First-principles data

Calculations on Ba2In5Al2Ga in P-4m2 with WC (remark: doubtful: it includes the strain energy of another functional's geometry) yield an energy of mixing ΔE_mix (reference states: Ba2In5Al3 and Ba2In5Ga3, both in space group P-4m2) of -4.160 meV atom⁻¹.